Calculated properties

With PBEsol on HSE06 geometries, we obtain for Mn_{Ge} in diamond-cubic germanium (Fd-3m) (at the measured lattice, charge -1, spin 2, about Cs symmetry, nucleus: Ge with 4 Ge at 2.42 to 2.46 Å, 4.06 Å from the atom with the most spin, mean of 2 alike) (remark: the isotropic part lacks core polarization) an isotropic ⁷³Ge hyperfine coupling a of -3.67 MHz and an axial ⁷³Ge hyperfine coupling b (A∥ = a + 2b) of -0.27 MHz.